Simulation summary

* RhAl(110) slab with Al/Rh termination carrying adsorbed Al(CH3CH(CH2)CH3)Cl2: rev-vdW-DF2 d_max(Al-Cl) within the adsorbate 2.33 Å
* regular silicon-silicon bond near the interface of SiO2 on Si(001), 0.2 Å into the amorphous SiO2 from interface 2, total charge 0, reaction: Si-Si + NH3 → Si-NH2 + H-Si: r2SCAN+rVV10 (remark: one path at one site in one model; the bonds that change differ from those named; not checked against measurements) E_a (forward) 2.91 eV, back-reaction barrier, E_b,rev 0.80 eV, reaction energy (negative = exothermic) 2.11 eV
* the reaction Ni(CH3CH(CH2)CH3)(tmeda)Cl* → Ni(CH3C(CH2)CH3)(tmeda)Cl* + H* on Al/Ni-terminated NiAl(110), tmeda: tetramethylethylenediamine: optB88-vdW//rev-vdW-DF2 (remark: this method puts whole depositions too far uphill) energy change of the surface reaction, each species adsorbed on its own 0.25 eV
* zinc-blende gallium arsenide, Cd on the Ga site, charge state -1, free-carrier scattering neglected, defect concentration 1 × 10²⁰ cm⁻³: PBEsol (partly with r2SCAN force constants) + T-matrix and Boltzmann transport (remark: the same calculation in r2SCAN missed its lab check on dopants that give free carriers) mean inverse phonon lifetime at 0.5 THz from the defect mass difference alone 0.0054 ns⁻¹, mean inverse phonon lifetime at 1 THz from the defect mass difference alone 0.13 ns⁻¹, mean inverse phonon lifetime at 1.5 THz from the defect mass difference alone 1.8 ns⁻¹, mean inverse phonon lifetime at 2 THz from the defect mass difference alone 13 ns⁻¹, mean inverse phonon lifetime at 3 THz from the defect mass difference alone 8.1 ns⁻¹, mean inverse phonon lifetime at 4 THz from the defect mass difference alone 2.4 ns⁻¹
* In2O3 in the amorphous state, In atom (bonded to 6 O; 3.61 Å from the defect) at an O vacancy (charge +2; the missing O was bonded to 3 In; nearest metals In at 2.5 Å, In at 2.9 Å, In at 3.2 Å, In at 3.6 Å and In at 3.8 Å): HSE06 on r2SCAN geometries (remark: such values missed their lab check, which had only other elements; a learned potential made the glass; includes a lasting rearrangement of the glass; the sign means little, as η is near 1) quadrupole coupling constant C_Q of ¹¹⁵In -159 MHz
* amorphous HfO2 with 6.7 OH/nm², reaction MoCl5 → MoCl4* + Cl* at a full inhibitor layer of ethanol (bound by EtOH + OH* → C2H5O* + H2O; 5.9 per nm²), 1.19 nm² surface unit cell, gas-phase pressure of 10 Pa: transition-state theory on rev-vdW-DF2//r2SCAN+rVV10 (remark: not checked against measurements; from a constrained structure, not a true saddle; one patch of a glass that a learned potential made; with estimated vibrations) log10(k/s⁻¹) from the adsorbed state at 400 °C -1.0
* a-In–Ga–Zn–O with cation ratio In:Ga:Zn = 3:1:1, In atom (neighbours O at 2.12, 2.12, 2.13, 2.19 and 2.27 Å; nearest metal In at 3.10 Å; 4.94 Å from the defect) at an O vacancy (charge +1; the missing O was bonded to 2 In, 1 Ga and 1 Zn; nearest metals Ga at 1.9 Å, In at 2.4 Å, In at 2.5 Å, Zn at 2.5 Å and In at 3.6 Å): LAK on r2SCAN geometries (remark: a learned potential made the glass; it may ionize in a larger cell; this form is never the stable one in HSE06) local s spin magnetization inside the PAW sphere 0.008 electrons, n_p↑ − n_p↓ within the atomic PAW sphere 0.002 electrons, atomic d spin population ρ_d within the PAW radius 0.000 electrons
* gaseous RuH2F, name: fluorodihydridoruthenium: PBE0-D3(BJ)//ωB97X-D3(BJ) (remark: not checked against measurements; a species has a lower, rearranged form) first vertical ionization energy 9.28 eV, adiabatic ionization energy (rearranged cation) 8.28 eV, VEA 1.22 eV, EA_ad 2.01 eV
* pristine (010) facet of Pnma NiSi (smallest lattice constant b), surface Ni atom (bonded to 4 Si, and to O of the adsorbate; 0.1 Å above the adsorbate-free surface's top heavy atom) beside intact adsorbed EtCOOH, adsorbate coverage of 0.89 per nm²: RPBE ΔSCF on r2SCAN+rVV10 geometries (remark: its lab check passed, but had no case like this; the thin slab distorts; the surface is metastable, as it has a lower form; its calibration, in a metal, may not carry over; at best metastable, as a reacted form is lower; a bond of the surface opens) binding energy E_b of the nickel 2p3/2 level with respect to the Fermi energy after calibration to one experimental line 852.78 eV
* a-In–Ga–Zn–O with cation ratio In:Ga:Zn = 3:2:1, O atom (bonded to 2 In and 1 Zn at 2.06 to 2.09 Å), no defects, quench #1: DFT (r2SCAN) (remark: such values missed their lab check; a learned potential made the glass) C_Q (e²qQ/h) of ¹⁷O 3.18 MHz, η (EFG) 0.51
* clean amorphous InGaZnO4 surface, C atom (in C5HF6O2; bonded to O and 2 C; one of 2 alike) of reacted hexafluoroacetylacetone (enol) (split into C5HF6O2 (on In and Zn) and H (on O)), adsorbate coverage of 0.86 per nm²: PBEsol ΔSCF on r2SCAN+rVV10 geometries (remark: not checked against measurements; one small patch, and a learned potential made the glass; other products may be lower; less sure, as electrons probably drifted into a level that the hole pulls down) ΔE_B(C 1s) vs. C bonded to O and 2 C in Hhfac(g) (heavy-neighbor distances 1.23, 1.43 and 1.54 Å) -1.18 eV
* Ba-doped polar orthorhombic Hf0.5Zr0.5O2 (Pca2₁) with Ba on 3.12% of cation sites and charge-compensating vacancies on 1.56% of O sites, (111) film, +2% biaxial strain, Zr16Hf15BaO63 SQS cell, single domain, axis 1 = long axis, axis 3 ∥ P (fluorite reference): r2SCAN+rVV10 (remark: not checked against measurements) C11 294 GPa, C22 350 GPa, C33 355 GPa, C23 108 GPa, C13 78 GPa, C12 102 GPa
* gas-phase reaction SbH2Br → SbH2 + Br: a collision-limit estimate on ωB97M(2)//PBE0-D3(BJ) (remark: not checked against measurements) log10 of an upper bound on the high-pressure rate constant in s⁻¹ at 200 °C -13.3, log10 of an upper bound on the high-pressure rate constant in s⁻¹ at 300 °C -8.2, log10 of an upper bound on the high-pressure rate constant in s⁻¹ at 400 °C -4.7
* SiH3Cl adsorbed on the Si-terminated C54-TiSi2(111) surface precovered with 8.8 Si atoms/nm², cell cross-section 1.36 nm^2: rev-vdW-DF2 (remark: this method missed its lab check on clean surfaces) E_ad (negative = bound) -0.32 eV
* amorphous In-Ga-Zn oxide (In:Ga:Zn = 1:1:2), O atom (neighbours Ga at 1.81 Å (which has 4 O), In at 2.04 Å (5 O), In at 2.17 Å (6 O)), defect-free, quenched sample 4, rearranged to a lower form, 1 eV broadening, energy scale calibrated to ZnO's measured peak: LAK with a full core hole on r2SCAN geometries (remark: such values missed their lab check; a learned potential made the glass) onset energy of the oxygen K-edge NEXAFS spectrum at the 0.25 Mb level 532.06 eV, center of mass of the O K-edge XAS spectrum between 528 and 548 eV 538.43 eV, position of the 1st of 3 absorption peaks at the O K edge 534.9 eV, energy position of oxygen K-edge XANES peak 2 of 3 538.0 eV, O K-edge absorption peak energy (3rd of 3 peaks) 540.0 eV
* amorphous Ga-Zn mixed oxide with a molar Ga-to-Zn ratio of 1:5, O atom (neighbours Zn at 1.96 Å (which has 4 O), Zn at 1.97 Å (4 O), Zn at 1.99 Å (3 O), Zn at 2.02 Å (5 O); 2.98 Å from the defect) at interstitial H (charge -1; as H on metal; nearest metals Zn at 1.7 Å, Zn at 1.8 Å, Zn at 2.6 Å, Zn at 3.3 Å and Zn at 3.3 Å): HSE06 on r2SCAN geometries (remark: such values missed their lab check; a learned potential made the glass; usually not the lowest form at this charge) C_Q (e²qQ/h) of ¹⁷O 2.86 MHz, η (EFG) 0.54
* gaseous tris(dimethylamido)aluminium dimer ([Al(NMe2)3]2), Al atom (bonded to 4 N; one of 2 alike), isolated molecular species: PBEsol ΔSCF on r2SCAN+rVV10 geometries (remark: its lab check passed, but lacked some of these elements; its calibration, in a metal, may not carry over) Al 2p3/2 ionization potential (IP, relative to vacuum, aligned to one experimental line) 78.22 eV
* benzaldehyde adsorbed on TiN(111), with a full layer of O in the places of the next N, and H on one O in three, coverage 1.08 per nm², intact: r2SCAN+rVV10 (remark: not checked against measurements; an idealized termination; a bond of the surface opens) energy of adsorption, negative when adsorption is favorable -1.07 eV
* Si32P4O74 model of phosphosilicate glass with one phosphorus atom per eight silicon atoms, reaction Si-O + H2 → Si-H + H-O of one molecule with one Si-O bond, one site chosen for a low-lying TS, d(Si–O) = 1.63 Å, ∠Si–O–Si = 132°, 4 O on the attacked Si, 2 Si on the leaving O: rev-vdW-DF2 on r2SCAN+rVV10 geometries (remark: not checked against measurements; the glass is a bond-switching model) energy of the pre-reaction complex relative to the gas-phase molecule and the bare glass -0.14 eV
* otherwise Cl-saturated Ge(001)(2×1), reaction B2H6(g) → BH3* + BH3(g) (dissociative adsorption) at the two atoms of one dimer (bare Ge and bare Ge), periodic surface cell, 2.56 nm²: rev-vdW-DF2//r2SCAN+rVV10 (remark: not checked against measurements) binding energy before reaction (negative if bound) -0.50 eV, reaction energy from separated reactants to separated products 0.91 eV
* (110) face of bare tungsten, ordered monolayer of the alkyne C6H10 (R-C≡CH → RCC* + ½ H2, R = butyl), 2-molecule cell, 4.04 molecules/nm²: BEEF-vdW on rev-vdW-DF2 geometries (remark: this kind of calculation missed its lab check; such changes were mostly too negative) work-function modification Δϕ due to the coating -0.96 eV
* a free-standing (100) film of 5 cation layers cut from α-PbO2-type (Pbcn) TiO2, indexed on a 4.5 × 5.5 × 4.9 Å cell, bare: HSE06 on r2SCAN+rVV10 geometries (remark: not checked against measurements; these methods wrongly put other TiO2 phases below rutile) relative energy E_rel (bulk P42/mnm rutile = 0) 424.5 meV per cation, energy of the bulk counterpart above bulk rutile (P42/mnm) -6.7 meV per cation
* clean (111) surface of iridium, C atom (bonded to 3 F, and to Ir of the surface) of intact adsorbed CF3, adsorbate coverage of 0.98 per nm²: PBEsol ΔSCF on r2SCAN+rVV10 geometries (remark: its lab check passed, but had no case like this) binding energy E_b of the carbon 1s level with respect to the Fermi energy after calibration to one experimental line 289.25 eV
* transition state of the gas-phase ligand metathesis of SiH2I2 with SiH3N(CH3)2 yielding SiHI2N(CH3)2 and SiH4, reaction path with 2S+1 = 1: ωB97X-D3(BJ) absolute value of the imaginary frequency 337 1/cm, length of the additional Si–Si bond between the two reactants 2.80 Å, Mayer BO of the additional intermolecular Si-Si bond between the reactants 0.19, total Hirshfeld charge of the reactant 1 fragment -0.10 e
* V_N near the Si3N4/Si(001) interface, d = 2.1 Å from interface 1 into a-Si3N4, local coordination 3 × Si: hybrid DFT (HSE06) (remark: one site in one model; one charge is only metastable; this method missed its lab check; includes rebonding) offset ΔQ of the potential energy minima in the configuration coordinate diagram, 0/-1 9.3 amu^½ Å
* Rh_5 cluster on α-cristobalite SiO2(101) (2.4 OSiMe3/nm², 2.4 OH/nm²), lowest-energy isomer identified, without surface reaction: r2SCAN+rVV10 (remark: this method missed its lab check; may include a change of the surface itself; an atom lies within the surface; rests on an intact structure that is metastable against reacting with the surface) energy per metal atom referenced to the bulk phase of the metal 2.69 eV, mean adsorption energy per atom relative to free atoms (positive = exothermic) 3.09 eV, E_3 + E_2 − E_N (adsorbed clusters, N the total number of atoms) 3.22 eV
* interstitial B at the Σ3 (112)[1-10] symmetric tilt grain boundary in fluorite CoSi2, Γ = 1/1.04 atoms/nm²: RPBE (remark: not checked against measurements) most negative segregation energy from an interstitial site in bulk CoSi2 (negative if segregation is favoured) -1.41 eV
* the gas-phase dissociative electron attachment e⁻ + InH2(OiPr) → InH2 + OiPr⁻: CCSD(T)//ωB97X-D3(BJ) (remark: not checked against measurements) thermochemical threshold E_th(0 K) 1.71 eV
* Cu2O(100) with 5.6×10¹⁴ cm⁻² bridging OH (copper native oxide model), reaction [C6H6N]* + Ru(EtCp)2 → EtCp* + [C6H6N]Ru(EtCp) (Ru(EtCp)2 = bis(ethylcyclopentadienyl)ruthenium) at a full inhibitor layer of aniline (bound by aniline + OH* → C6H6N* + H2O; 4.2 per nm²), simulation cell cross-section 1.43 nm²: HSE06-D3(BJ)//r2SCAN+rVV10 (remark: not checked against measurements; a surface atom is drawn up, over an unknown barrier; from a constrained structure, not a true saddle) saddle-point energy relative to the isolated reactants 5.42 eV, activation energy from the adsorbed state 6.16 eV
* gaseous [GaH2(SMe)]2: PBE0-D3(BJ) molecular dipole 0.04 D, orbital energy of the HOMO -7.39 eV, theoretical E_LUMO − E_HOMO 6.84 eV, E_ZPE 283.6 kJ mol⁻¹, S°_298 449 J/(mol K), wavenumber of the strongest IR-active mode in the harmonic approximation 1996 1/cm
* third transition state in the aqueous cleavage of the Zr-O bond of Zr(OH)3-OSi(OH)3 (a cluster model of a silicate of Zr) by HF, 3 further explicit waters, etchant at 1 mol/L, a path on which the metal first binds the new group; at this point: Zr-O breaks: B3LYP-D4/C-PCM length of the Zr–O bond to the leaving group 3.149 Å, absolute value of the imaginary frequency 76 1/cm
* amorphous In-Ga mixed oxide with a molar In-to-Ga ratio of 3:1, O atom (bonded to 2 In and 1 Ga; to 3 In and 1 Ga without the defect; 1.79 Å from the defect) at an O vacancy (charge +2; the missing O was bonded to 3 In; nearest metals In at 2.3 Å, In at 2.5 Å, In at 2.6 Å, In at 2.6 Å and Ga at 3.5 Å): LAK on r2SCAN geometries (remark: such values missed their lab check; a learned potential made the glass) C_Q (e²qQ/h) of ¹⁷O 5.75 MHz